Simulation summary

[PBEsol ΔSCF on r2SCAN+rVV10 geometries] β-Si3N4 (0001) facet functionalized with NH2 at 6.0/nm² and NH at 6.0/nm², surface N atom (bonded to 2 H and Si, and to Al of the adsorbate; donating an H bond to N; level with the adsorbate-free surface's top heavy atom) beside intact adsorbed AlHMe2, θ = 0.67 nm⁻² (remark: its lab check passed, but had no case like this): N 1s core-level binding energy (CLBE, from the surface's pre-adsorption vacuum level, aligned to one measured peak) = 402.80 eV, N 1s CLS relative to the substrate component = 2.25 eV
[RPBE ΔSCF on r2SCAN+rVV10 geometries] uncovered (111) face of aluminum, N atom (in C2H6N; bonded to 2 C, and to 2 Al of the surface) of the adsorbed product of the step SiMe3* → SiMe2* + Me* (earlier: SiMe3(NMe2) dissociates at its bond to NMe2), θ = 0.91 nm⁻² (remark: its lab check passed, but had no case like this; the product may have lower forms): nitrogen 1s electron binding energy below the Fermi level after calibration against a single experimental peak = 398.85 eV
[HSE06 ΔSCF on r2SCAN+rVV10 geometries] gaseous tris(dimethylamido)aluminium dimer ([Al(NMe2)3]2), N atom (bonded to 2 C and Al; one of 4 alike), single molecule in vacuum (remark: its lab check passed, but lacked some of these elements): N 1s core-electron binding energy (CEBE) relative to vacuum after calibration to a single measured line = 402.96 eV, N 1s binding energy shift relative to N bonded to 3 H in gas-phase NH3 = -2.56 eV
[HSE06 ΔSCF on r2SCAN+rVV10 geometries] SiO2(101) (α-cristobalite, single SiOH: 4.9 nm⁻²), N atom (in C9H24HfN3O3; bonded to 2 C and Hf; one of 3 alike) of the adsorbed product of the step O-Hf(NEtMe)3* + O3 → O-Hf(NEtMe)2(NMeCHMe-OOOH)* (earlier: Hf(NEtMe)4 binds at O-H and loses NEtMe as HNEtMe), θ = 0.61 nm⁻² (remark: its lab check passed, but had no case like this; the product may have lower forms): N 1s core-level binding energy (CLBE, from the surface's pre-adsorption vacuum level, aligned to one measured peak) = 402.93 eV
[RPBE ΔSCF on r2SCAN+rVV10 geometries] TiN(111), with a full layer of NH in the places of the next N, surface N atom (bonded to H and 3 Ti, and to Ti of the adsorbate; 0.1 Å above the adsorbate-free surface's top heavy atom; one of 2 alike) beside the adsorbed product of the step N-H* + TiCl4 → N-TiCl3* + HCl, coverage 1.08 per nm² (remark: its lab check passed, but had no case like this; an idealized termination; the product may have lower forms): nitrogen 1s electron binding energy below the Fermi level after calibration against a single experimental peak = 396.87 eV, N 1s CLS relative to the substrate component = -0.35 eV
[PBEsol ΔSCF on r2SCAN+rVV10 geometries] amorphous Al2O3 with 7.2 OH per nm², N atom (bonded to 2 H and N, and to Al of the surface) of intact adsorbed N2H4, coverage 0.90 per nm² (remark: one small patch, and a learned potential made the glass; the surface is metastable, as it has a lower form): N 1s core-level binding energy (CLBE, from the surface's pre-adsorption vacuum level, aligned to one measured peak) = 407.02 eV
[HSE06 ΔSCF] nitrided SiO2 on Si(001), N atom (bonded to 3 Si at 1.71 to 1.83 Å; 3.4 Å from the defect's centre; 0.4 Å into the amorphous SiO2 from the interface) at a Si dangling bond (backed by three Si) (charge -1; 1.0 Å into the Si from the interface) in a stack (remark: atoms' shifts narrowly missed their lab check; one small model of the interface): depth of the N 1s core level below the Si valence band maximum, calibrated using one measured XPS peak = 396.87 eV
[PBEsol ΔSCF on r2SCAN+rVV10 geometries] (2×1)-reconstructed Si(100) surface with one Si–OH and one Si–H per dimer, all Si–OH on the same side of the row, N atom (in a molecule with no bond to the surface; bonded to 2 H and C; accepting an H bond from O, donating an H bond to O) of intact adsorbed aniline, θ = 0.85 nm⁻²: N 1s core-level binding energy (CLBE, from the surface's pre-adsorption vacuum level, aligned to one measured peak) = 404.36 eV
[RPBE ΔSCF on r2SCAN+rVV10 geometries] bare RuAl(110), N atom (in H4NSi3; bonded to 3 Si) of reacted trisilylamine (split into H4NSi3 (on Al and Ru) and 5 × H (on Ru)), coverage 1.00 per nm² (remark: its lab check passed, but had no case like this; other products may be lower): nitrogen 1s electron binding energy below the Fermi level after calibration against a single experimental peak = 396.33 eV
[HSE06 ΔSCF on r2SCAN+rVV10 geometries] hydroxylated monoclinic HfO2(-111), with 2.3 terminal OH and 2.3 bridging OH per nm², N atom (in C8H21HfN2O; bonded to 2 C and Hf) of the adsorbed product of the step O-Hf(NEt2)3* + H2O → O-Hf(NEt2)2(OH)* + HNEt2 (earlier: Hf(NEt2)4 binds at O-H and loses NEt2 as HNEt2), coverage 0.76 per nm² (remark: its lab check passed, but had no case like this; the product may have lower forms): N 1s core-level binding energy (CLBE, from the surface's pre-adsorption vacuum level, aligned to one measured peak) = 402.63 eV
[RPBE ΔSCF on r2SCAN+rVV10 geometries] bare Ru(0001), N atom (bonded to 2 H, and to 2 Ru of the surface) of intact adsorbed NH2, coverage 0.99 per nm²: nitrogen 1s electron binding energy below the Fermi level after calibration against a single experimental peak = 398.06 eV
[PBEsol ΔSCF on HSE06 geometries] 4H-SiC(11-20) surface covered with nitrided SiO2, N atom (bonded to 3 Si at 1.76 to 1.79 Å; 1.8 Å from the defect's centre; 0.9 Å into the 4H-SiC from the interface) at a Si dangling bond (backed by two C and one N) (charge 0; spin moment 1 μB; 0.7 Å into the 4H-SiC from the interface) in a stack (remark: atoms' shifts narrowly missed their lab check; one small model of the interface; the mean of any spin-split line): nitrogen 1s photoelectron binding energy E_b below the 4H-SiC valence-band top, calibrated to one experimental reference line = 396.76 eV
[PBEsol ΔSCF on r2SCAN+rVV10 geometries] zinc-blende ZnS(110), with one H2S for each top Zn, a third of them split into SH and H, N atom (in C6H18HfN3; bonded to 2 C and Hf; one of 3 alike) of the adsorbed product of the step S-H* + Hf(NMe2)4 → S-Hf(NMe2)3* + HNMe2, θ = 0.82 nm⁻² (remark: its lab check passed, but had no case like this; the surface is metastable, as it has a lower form; the product may have lower forms): N 1s core-level binding energy (CLBE, from the surface's pre-adsorption vacuum level, aligned to one measured peak) = 402.45 eV
[RPBE ΔSCF on r2SCAN+rVV10 geometries] gaseous benzotriazole, N atom (bonded to H, C and N), single molecule in vacuum: N 1s core-electron binding energy (CEBE) relative to vacuum after calibration to a single measured line = 406.78 eV, N 1s binding energy shift relative to N bonded to 3 H in gas-phase NH3 = 1.26 eV
[PBEsol ΔSCF on HSE06 geometries] amorphous Al2O3 on amorphous InGaZn4O7, added N atom (bonded to 1 Zn at 1.93 Å, 1 Ga at 1.94 Å and 2 Al at 1.95 to 2.03 Å; 1.2 Å into the amorphous Al2O3 from the interface) at an O vacancy with 2 N in place of 2 O beside it (charge 0; 1.3 Å into the amorphous Al2O3 from the interface) in a stack (remark: atoms' shifts narrowly missed their lab check; one small model of the interface; includes a wider rearrangement of the stack; atoms move off their sites): N 1s peak position (binding energy, amorphous InGaZn4O7 VBM at zero, calibrated to one experimental peak) = 395.26 eV
[HSE06 ΔSCF on r2SCAN+rVV10 geometries] GaN(0001), with OH on three in four of the top Ga atoms and H2O on the rest, surface N atom (bonded to 4 Ga; 2.5 Å below the surface's top heavy atom; one of 12 alike) (remark: its lab check passed, but had no case like this; the slab has an unscreened polarization field; the surface is metastable, as it has a lower form): N 1s core-electron binding energy (CEBE) relative to vacuum after calibration to a single measured line = 402.39 eV
[HSE06 ΔSCF on r2SCAN+rVV10 geometries] AlN(0001), with NH2 on three in four of the top Al atoms and NH3 on the rest, surface N atom (bonded to 3 H and Al; donating 2 H bonds to N, donating an H bond to O; 0.1 Å below the adsorbate-free surface's top heavy atom) beside reacted acetic acid (split into C2H3O2 (with no bond to the surface) and H (on N)), coverage 1.00 per nm² (remark: its lab check passed, but had no case like this; the slab has an unscreened polarization field; the slab's own field lowers the top's lines by roughly 0.55 eV against the substrate's; other products may be lower): N 1s core-level binding energy (CLBE, from the surface's pre-adsorption vacuum level, aligned to one measured peak) = 403.02 eV, N 1s CLS relative to the substrate component = 2.26 eV
[PBEsol ΔSCF on r2SCAN+rVV10 geometries] bare TiSi2 (001) substrate (C54 phase), N atom (bonded to 2 H, and to Si and Ti of the surface) of intact adsorbed NH2, θ = 0.64 nm⁻² (remark: its lab check passed, but had no case like this; the thin slab distorts; the surface is metastable, as it has a lower form): nitrogen 1s electron binding energy below the Fermi level after calibration against a single experimental peak = 398.91 eV
[r2SCAN ΔSCF on r2SCAN+rVV10 geometries] Mo(110)-(2×1) with 0.5 ML of O in threefold hollow sites, N atom (in C3H3N2; bonded to H and 2 C) of reacted imidazole (split into C3H3N2 (on Mo) and H (on Mo)), θ = 0.89 nm⁻² (remark: its lab check passed, but had no case like this; other products may be lower): nitrogen 1s electron binding energy below the Fermi level after calibration against a single experimental peak = 400.15 eV
[PBEsol ΔSCF on r2SCAN+rVV10 geometries] uncovered (110) face of tungsten, N atom (bonded to 2 C, and to W of the surface) of intact adsorbed pyridine, θ = 0.88 nm⁻² (remark: its lab check passed, but had no case like this): nitrogen 1s electron binding energy below the Fermi level after calibration against a single experimental peak = 398.19 eV
[RPBE ΔSCF on r2SCAN+rVV10 geometries] gaseous bis(1-dimethylamino-2-methyl-2-propoxo)tin (Sn(dmamp)2), N atom (bonded to 3 C and Sn; one of 2 alike), isolated molecule: N 1s core-electron binding energy (CEBE) relative to vacuum after calibration to a single measured line = 404.77 eV, N 1s binding energy shift relative to N bonded to 3 H in gas-phase NH3 = -0.75 eV
[r2SCAN ΔSCF on r2SCAN+rVV10 geometries] gaseous dimethylamine (HNMe2), N atom (bonded to H and 2 C), single molecule in vacuum: N 1s core-electron binding energy (CEBE) relative to vacuum after calibration to a single measured line = 404.86 eV, N 1s binding energy shift relative to N bonded to 3 H in gas-phase NH3 = -0.66 eV, N 1s binding-energy shift excluding final-state relaxation, relative to N coordinated to 3 H in gaseous NH3 = 0.20 eV, core-hole screening part of the N 1s CLS relative to N coordinated to 3 H in an isolated NH3 molecule = -0.86 eV
[r2SCAN ΔSCF on r2SCAN+rVV10 geometries] bare monoclinic ZrO2(-111), N atom (in C9H24HfN3; bonded to 2 C and Hf, and to Zr of the surface; one of 2 alike) of the adsorbed product of the step Hf(NEtMe)4 → Hf(NEtMe)3* + NEtMe*, coverage 0.75 per nm² (remark: its lab check passed, but had no case like this; the product may have lower forms): N 1s core-level binding energy (CLBE, from the surface's pre-adsorption vacuum level, aligned to one measured peak) = 402.93 eV
[PBEsol ΔSCF on r2SCAN geometries] amorphous HfO2 between TiN(001) electrodes with 5.2 more O per nm², N atom (bonded to 6 Ti at 2.11 to 2.14 Å; 3.5 Å from the defect's centre; 4.3 Å into the electrode from the electrode's outer plane) at interstitial H (3.2 Å into the electrode from the electrode's outer plane) in a stack (remark: atoms' shifts narrowly missed their lab check; one small model of the interface; the stack has a lower, rebuilt form): N 1s CEBE (zero at E_F, scale calibrated to one measured line) = 397.42 eV, N 1s core-level shift relative to the mean binding energy inside the defect-free electrode = -0.08 eV, initial-state term of the N 1s XPS chemical shift, measured from the mean peak position within the electrode of the model without the defect = -0.05 eV, final-state contribution to the N 1s core-level shift relative to the mean line inside the electrode without the defect = -0.03 eV
[RPBE ΔSCF on r2SCAN+rVV10 geometries] Si-terminated bare CoSi2(111) surface (outermost trilayer Si-Co-Si), N atom (bonded to 2 H and N) of intact adsorbed N2H4, θ = 0.91 nm⁻² (remark: its lab check passed, but had no case like this): nitrogen 1s electron binding energy below the Fermi level after calibration against a single experimental peak = 399.83 eV
[r2SCAN ΔSCF on r2SCAN+rVV10 geometries] bare, unpassivated (110) NiAl, N atom (bonded to 2 C and Zr, and to Al of the surface; one of 2 alike) of intact adsorbed Zr(NMe2)4, θ = 1.08 nm⁻² (remark: its lab check passed, but had no case like this): nitrogen 1s electron binding energy below the Fermi level after calibration against a single experimental peak = 398.09 eV
[r2SCAN ΔSCF on r2SCAN+rVV10 geometries] clean, distorted cubic TaN(100) surface, surface N atom (bonded to 4 Ta, and to Si of the adsorbate; 0.4 Å above the adsorbate-free surface's top heavy atom) beside reacted SiMe3(NMe2) (split into C3H9Si (on N) and C2H6N (on Ta)), θ = 0.65 nm⁻² (remark: its lab check passed, but had no case like this; the thin slab distorts; the surface is metastable, as it has a lower form; the slab is probably too thin, so it may be 0.4 eV off; other products may be lower): nitrogen 1s electron binding energy below the Fermi level after calibration against a single experimental peak = 398.06 eV, N 1s CLS relative to the substrate component = -0.37 eV, initial-state contribution to the N 1s core-level shift relative to the substrate peak = -0.69 eV, N 1s XPS shift due to final-state effects, measured from the substrate's own peak = 0.32 eV
[RPBE ΔSCF on r2SCAN+rVV10 geometries] uncovered (111) face of rhodium, N atom (in C2H6N; bonded to 2 C, and to 2 Rh of the surface) of reacted Sn(NMe2)4 (split into C6H18N3Sn (on Rh) and C2H6N (on Rh)), θ = 1.01 nm⁻² (remark: its lab check passed, but had no case like this; other products may be lower): nitrogen 1s electron binding energy below the Fermi level after calibration against a single experimental peak = 398.49 eV
[PBEsol ΔSCF on HSE06 geometries] Si(001)/nitrided SiO2/HfO2 stack, N atom (bonded to 1 Si at 1.73 Å and 3 Hf at 2.23 to 2.42 Å; 0.3 Å into the amorphous HfO2 from the SiO2/HfO2 interface nearest the channel's upper face) in a stack (remark: atoms' shifts narrowly missed their lab check; one small model of the interface): depth of the N 1s core level below the Si valence band maximum, calibrated using one measured XPS peak = 396.86 eV
[r2SCAN ΔSCF] amorphous Ta2O5 between TiN(001) electrodes with 5.2 more O per nm², N atom (bonded to 5 Ti at 2.11 to 2.16 Å; in the electrode's outer plane) in a stack (remark: atoms' shifts narrowly missed their lab check; one small model of the interface): N 1s CEBE (zero at E_F, scale calibrated to one measured line) = 396.41 eV, shift in N 1s binding energy from its average over the electrode's interior nitrogen atoms = -0.85 eV
[HSE06 ΔSCF on r2SCAN+rVV10 geometries] gaseous N,N'-diisopropylformamidine (HiPr-fmd), N atom (bonded to H and 2 C), isolated molecule: N 1s core-electron binding energy (CEBE) relative to vacuum after calibration to a single measured line = 404.98 eV, N 1s binding energy shift relative to N bonded to 3 H in gas-phase NH3 = -0.54 eV
[r2SCAN ΔSCF on r2SCAN+rVV10 geometries] gaseous pentakis(dimethylamido)tantalum (Ta(NMe2)5), N atom (bonded to 2 C and Ta; N-C 1.44 to 1.45 Å, N-Ta 2.03 Å; one of 4 alike), single molecule in vacuum (remark: its lab check passed, but lacked some of these elements): N 1s core-electron binding energy (CEBE) relative to vacuum after calibration to a single measured line = 402.74 eV, N 1s binding energy shift relative to N bonded to 3 H in gas-phase NH3 = -2.78 eV, N 1s binding-energy shift excluding final-state relaxation, relative to N coordinated to 3 H in gaseous NH3 = -0.35 eV, core-hole screening part of the N 1s CLS relative to N coordinated to 3 H in an isolated NH3 molecule = -2.43 eV